Computed values

We ran r2SCAN+rVV10//rev-vdW-DF2 on the reaction Ru(dmbd)(CO)* → Ru(dmbd)* + CO* on Ru(0001) (dmbd: 2,3-dimethylbutadiene) (remark: this method puts whole depositions too far uphill) and found that its reaction energy (each species adsorbed separately) is 0.04 eV. We ran transition-state theory on HSE06-D3(BJ)//r2SCAN+rVV10 on the reaction Mo(CO)6 → Mo(CO)5* + CO at a full inhibitor layer of acetic acid (bound by AcOH + NH2* → C2H3O2* + NH3; 4.3 per nm²) on a-Si3N4 with 4.3 NH2/nm² and 4.3 NH/nm² (surface cell area 1.16 nm², p = 10 Pa) (remark: not checked against measurements; its edge-sharing tetrahedra may be unusually reactive; one patch of a glass that a learned potential made; the slab has a lower form; with estimated vibrations) and found that its log10 of the rate constant of the reaction from the adsorbed state in s⁻¹ (250 °C) is -6.6. When a C atom (bonded to 3 H and C) of intact adsorbed EtSH on Ir(111), with a quarter layer of O in fcc hollows (2×2) (coverage 0.98 per nm²) is calculated with r2SCAN on r2SCAN+rVV10 geometries, the Bader charge of C (ground state) is 0.00 e. When the gas-phase dissociation nBuNH2 → nBu + NH2 (parent molecule: butylamine) is calculated with r2SCAN-D4//ωB97X-D3(BJ) (remark: not checked against measurements), the bond dissociation energy at 0 K is 3.25 eV. When a Ga atom (bonded to 1 H at 1.82 Å and 4 N at 1.97 to 2.02 Å; bonded to the added H; 5.8 Å into the GaN from the interface at the Ga face (0001) of GaN) at interstitial H (charge -1; 5.2 Å into the GaN from the interface at the Ga face (0001) of GaN) in a stack of SiO2 on the polar faces of GaN is calculated with HSE06 ΔSCF (remark: atoms' shifts narrowly missed their lab check; one small model of the interface), the core-level Ga 2p binding-energy shift (relative to the same atom without the defect) is -0.70 eV. When a periodically repeated stack of (100)-oriented TiO2 and HfO2 layers on a common anatase lattice (P21/m symmetry, alternating blocks of 1 and 1 cation planes, mechanically free) is calculated with r2SCAN+rVV10 (remark: not checked against measurements), the theoretical band gap is 2.91 eV. We ran PBEsol on r2SCAN geometries on the model's only O atom bonded to two Hf and two Ta in the monoclinic HfO2(001) in a stack of monoclinic HfO2(001) between TaN(001) electrodes (remark: atoms' shifts narrowly missed their lab check; one small model of the interface; the stack has a lower, rebuilt form; the shift's zero is unsure by a few tenths of an eV) and found that its initial-state O 1s binding-energy shift (relative to the mean line 3 to 5.5 Å from the metal in the monoclinic HfO2(001)) is 0.20 eV. When the gas-phase reaction C6HF5⁻ → C6F5 + H⁻ (parent molecule: pentafluorobenzene) is calculated with ωB97M-V//ωB97X-D3(BJ) (remark: not checked against measurements), the dissociation energy at 0 K is 4.54 eV. When the reaction [C6H6N]* + MoCl5 → Cl* + [C6H6N]MoCl4 at a full inhibitor layer of aniline (bound by aniline + OH* → C6H6N* + H2O; 4.5 per nm²), less one molecule per cell, on a-Al2O3 with a surface OH coverage of 7.2 per nm² (surface cell area 1.11 nm², p = 10 Pa) is calculated with transition-state theory on r2SCAN+rVV10 (remark: not checked against measurements; from a constrained structure, not a true saddle; one patch of a glass that a learned potential made; the slab has a lower form; with estimated vibrations), the log10 of the net rate per site in s⁻¹, ignoring competing reactions (250 °C) is 1.4, the log10 of the net rate per site in s⁻¹, ignoring competing reactions (400 °C) is 0.6 and the log10 of the net rate per site in s⁻¹, ignoring competing reactions (550 °C) is 0.1. We ran ωB97M-V//ωB97X-D3(BJ) on gaseous RuCl(CO)4 (name: tetracarbonylchlororuthenium) (remark: not checked against measurements) and found that its vertical ionization energy is 7.86 eV, its adiabatic ionization energy is 7.52 eV, its vertical electron affinity is 2.06 eV, its adiabatic electron affinity is 2.64 eV and its anion vertical detachment energy is 3.71 eV. When Ruddlesden-Popper Sr2TiO4 ((001) film clamped to the lattice of SrVO3, space group I4/mmm, the ideal Ruddlesden-Popper cell's axes a ≤ b) is calculated with LDA (remark: the same calculation in PBEsol on the r2SCAN+rVV10 structure missed its lab check), the optical permittivity along a is 5.20, the optical permittivity along b is 5.20 and the optical permittivity along c is 4.82. When the gas-phase reaction Al(dmap)(CH3)2 → Al(CH3)2 + dmap (dmap: 1-dimethylamino-2-propoxide) is calculated with a collision-limit estimate on ωB97M-V//PBE0-D3(BJ) with Lindemann falloff (remark: not checked against measurements), the log10 of an upper bound on the rate constant in s⁻¹ (300 °C, in 100 Pa of N2) is -32.4. We ran r2SCAN ΔSCF on r2SCAN+rVV10 geometries on a C atom (bonded to 3 H and In; one of 3 alike) of intact adsorbed InMe3 on amorphous HfO2 surface at a coverage of 6.7 OH per nm² (areal coverage of 0.84 per square nanometer) (remark: its lab check passed, but had no case like this; one small patch, and a learned potential made the glass) and found that its core-level C 1s binding energy (from the vacuum level of the adsorbate-free surface, calibrated to one measured line) is 287.27 eV. We ran ωB97M(2)//PBE0-D3(BJ) on the gas-phase reaction YCp3(thf) → YCp3 + THF (thf: tetrahydrofuran) (remark: not checked against measurements) and found that its bond dissociation enthalpy at 298 K is 67.5 kJ/mol. When vacant O site near the boundary between non-crystalline HfO2 and non-crystalline InGaZnO4 (3.3 Å from interface 2 in a-HfO2, coordinated by 4 Hf) is calculated with HISS (remark: one site in one model; shallow levels aren't counted; a lower structure may be missing), the stable charge across the gap of amorphous InGaZnO4 is 2 e. When N on O's site next to a vacancy of O in HfSiO4 in I41/amd (charge +2, spin 1/2, about Cs symmetry, nucleus: Hf with 6 O at 2.00 to 2.21 Å and 1 N at 2.26 Å, 2.26 Å from the atom with the most spin) is calculated with PBEsol on HSE06 geometries (remark: the isotropic part lacks core polarization), the isotropic ¹⁷⁷Hf hyperfine coupling a is -16.8 MHz and the axial ¹⁷⁷Hf hyperfine coupling b (A∥ = a + 2b) is -0.77 MHz.